Relaxed structures from a DFT study of Ru on Zr's site at the coherent twin boundary through the cations on (111) in ZrN (Fm-3m)

They can include metastable forms and reference structures, such as a clean host or a free molecule. Learned potentials proposed many of the starting structures, and made any amorphous part.

A guest at one site (N126RuZr125), relaxed in r2SCAN:
252
Lattice="9.7285 0 0 -4.8643 8.4252 0 0 0 37.2119" pbc="T T T"
Ru 1.621 0.936 1.25
Zr 4.844 0.935 1.28
Zr 8.128 0.935 1.28
Zr 0.011 3.727 1.28
Zr 3.232 3.727 1.28
Zr 6.486 3.745 1.269
Zr -1.631 6.571 1.28
Zr 1.621 6.553 1.26
Zr 4.874 6.571 1.28
N 0.018 1.862 2.576
N 3.225 1.862 2.576
N 6.486 1.862 2.569
N -1.612 4.686 2.569
N 1.621 4.675 2.58
N 4.855 4.686 2.569
N -3.243 7.509 2.576
N -0.005 7.492 2.58
N 3.248 7.492 2.58
Zr 0.017 0.01 3.881
Zr 3.226 0.01 3.881
Zr 1.621 2.789 3.881
Zr 4.917 2.839 3.921
Zr 8.054 2.839 3.921
Zr 0.007 5.621 3.893
Zr 3.236 5.621 3.893
Zr 6.486 5.555 3.921
Zr 1.621 8.417 3.893
N 1.621 0.936 5.245
N 4.848 0.933 5.238
N 8.123 0.933 5.238
N 0.011 3.732 5.238
N 3.232 3.732 5.238
N -1.627 6.568 5.238
N 4.87 6.568 5.238
N 6.486 3.745 5.281
N 1.621 6.553 5.255
Zr 6.486 1.881 6.548
Zr -1.629 4.676 6.548
Zr 4.872 4.676 6.548
Zr 0.007 1.868 6.559
Zr 3.236 1.868 6.559
Zr 1.621 4.689 6.563
Zr -3.243 7.497 6.559
Zr 0.008 7.485 6.563
Zr 3.235 7.485 6.563
N 6.486 0.003 7.838
N -1.621 2.808 7.838
N 1.621 2.811 7.836
N 4.864 2.808 7.838
N -3.243 5.618 7.838
N -0.003 5.615 7.838
N 3.246 5.615 7.838
N -1.619 8.424 7.836
N 4.862 8.424 7.836
Zr 1.621 0.936 9.242
Zr 4.864 0.937 9.239
Zr 8.107 0.937 9.239
Zr 0 3.744 9.239
Zr 3.243 3.744 9.239
Zr 6.486 3.745 9.249
Zr -1.622 6.553 9.239
Zr 1.621 6.553 9.243
Zr 4.865 6.553 9.239
N -1.62 2.808 10.644
N 1.621 2.811 10.643
N 4.863 2.808 10.644
N -3.243 5.619 10.644
N 0.001 5.617 10.644
N 3.242 5.617 10.644
N -1.619 8.424 10.643
N 1.621 8.424 10.644
N 4.862 8.424 10.643
Zr 0 1.872 11.923
Zr 3.243 1.872 11.923
Zr 6.486 1.872 11.922
Zr -1.621 4.681 11.922
Zr 1.621 4.68 11.926
Zr 4.864 4.681 11.922
Zr -3.243 7.489 11.923
Zr 0 7.489 11.926
Zr 3.243 7.489 11.926
N 1.621 0.936 13.232
N 4.865 0.937 13.233
N 8.107 0.937 13.233
N -0.001 3.744 13.233
N 3.244 3.744 13.233
N 6.486 3.745 13.232
N -1.622 6.552 13.233
N 1.621 6.553 13.233
N 4.865 6.552 13.233
Zr 0 0 14.586
Zr 3.243 0 14.586
Zr 6.486 -0.001 14.586
Zr -1.622 2.808 14.586
Zr 1.621 2.808 14.586
Zr 4.864 2.808 14.586
Zr -3.243 5.617 14.586
Zr 0.001 5.617 14.586
Zr 3.242 5.617 14.586
N 0 1.872 15.908
N 3.243 1.872 15.908
N 6.486 1.872 15.908
N -1.621 4.681 15.908
N 1.621 4.681 15.909
N 4.864 4.681 15.908
N -3.243 7.489 15.908
N 0 7.489 15.909
N 3.243 7.489 15.909
Zr 1.621 0.936 17.221
Zr 4.865 0.937 17.221
Zr 8.107 0.937 17.221
Zr -0.001 3.745 17.221
Zr 3.243 3.745 17.221
Zr 6.486 3.745 17.22
Zr -1.622 6.552 17.221
Zr 1.621 6.553 17.221
Zr 4.864 6.552 17.221
N 0 0 18.55
N 3.243 0 18.55
N 6.486 0 18.551
N -1.622 2.809 18.551
N 1.621 2.808 18.55
N 4.865 2.809 18.551
N -3.243 5.616 18.551
N 0 5.617 18.551
N 3.242 5.617 18.551
Zr 0 1.872 19.881
Zr 3.242 1.872 19.881
Zr 6.486 1.873 19.88
Zr -1.622 4.68 19.88
Zr 1.621 4.68 19.881
Zr 4.865 4.68 19.88
Zr -3.243 7.49 19.881
Zr -0.001 7.49 19.881
Zr 3.244 7.49 19.881
N 1.621 0.936 21.195
N 4.865 0.936 21.194
N 8.107 0.936 21.194
N 0 3.745 21.194
N 3.243 3.745 21.194
N 6.486 3.745 21.195
N -1.621 6.553 21.194
N 1.621 6.553 21.195
N 4.864 6.553 21.194
Zr 0 0 22.516
Zr 3.243 0 22.516
Zr 6.486 0.001 22.516
Zr -1.621 2.808 22.516
Zr 1.621 2.808 22.516
Zr 4.864 2.808 22.516
Zr -3.243 5.617 22.516
Zr -0.001 5.616 22.516
Zr 3.244 5.616 22.516
N 0 1.872 23.868
N 3.243 1.872 23.868
N 6.486 1.873 23.869
N -1.622 4.68 23.869
N 1.621 4.681 23.869
N 4.865 4.68 23.869
N -3.243 7.489 23.868
N 0 7.489 23.869
N 3.243 7.489 23.869
Zr 1.621 0.936 25.176
Zr 4.864 0.937 25.178
Zr 8.107 0.937 25.178
Zr 0 3.744 25.178
Zr 3.243 3.744 25.178
Zr 6.486 3.745 25.178
Zr -1.622 6.553 25.178
Zr 1.621 6.553 25.176
Zr 4.865 6.553 25.178
N 0 0 26.459
N 3.243 0 26.459
N -1.621 2.808 26.459
N 1.621 2.808 26.459
N 4.863 2.808 26.459
N -3.243 5.618 26.459
N 0.001 5.618 26.459
N 3.241 5.618 26.459
N 1.621 8.423 26.459
Zr 0 1.872 27.862
Zr 3.243 1.872 27.862
Zr 6.486 1.872 27.863
Zr -1.622 4.681 27.863
Zr 1.621 4.68 27.862
Zr 4.864 4.681 27.863
Zr -3.243 7.489 27.862
Zr 0 7.489 27.862
Zr 3.243 7.489 27.862
N 0 0 29.265
N 3.243 0 29.265
N 6.486 0.002 29.267
N 1.621 2.809 29.265
N 4.866 2.809 29.264
N 8.106 2.809 29.264
N -0.002 5.616 29.267
N 3.244 5.616 29.267
N 6.486 5.615 29.264
Zr 1.621 0.936 30.548
Zr 4.862 0.941 30.543
Zr 8.109 0.941 30.543
Zr -0.003 3.741 30.543
Zr 3.246 3.741 30.543
Zr -1.626 6.552 30.543
Zr 1.621 6.553 30.527
Zr 4.869 6.552 30.543
Zr 6.486 3.745 30.554
N -0.003 1.874 31.855
N 3.246 1.874 31.855
N 6.486 1.865 31.85
N -1.615 4.684 31.85
N 1.621 4.687 31.852
N 4.858 4.684 31.85
N -3.243 7.486 31.855
N 0.005 7.486 31.852
N 3.237 7.486 31.852
Zr 0.009 0.005 33.21
Zr 3.234 0.005 33.21
Zr 6.486 0.008 33.214
Zr -1.623 2.809 33.205
Zr 1.621 2.798 33.21
Zr 4.866 2.809 33.205
Zr -3.243 5.615 33.205
Zr -0.007 5.613 33.214
Zr 3.25 5.613 33.214
N 1.621 0.936 34.542
N 4.851 0.936 34.536
N 8.121 0.936 34.536
N 0.007 3.733 34.536
N 3.236 3.733 34.536
N 6.486 3.745 34.528
N -1.628 6.565 34.536
N 1.621 6.553 34.501
N 4.871 6.565 34.536
Zr 6.486 1.87 35.84
Zr -1.62 4.682 35.84
Zr 1.621 4.721 35.809
Zr 4.863 4.682 35.84
Zr 0.035 7.469 35.809
Zr 3.208 7.469 35.809
Zr 0.008 1.868 35.85
Zr 3.235 1.868 35.85
Zr -3.243 7.498 35.85
N 0.012 0.007 37.169
N 3.231 0.007 37.169
N 6.486 0.01 37.17
N -1.614 2.804 37.165
N 1.621 2.795 37.169
N 4.857 2.804 37.165
N -3.243 5.625 37.165
N -0.008 5.612 37.17
N 3.251 5.612 37.17
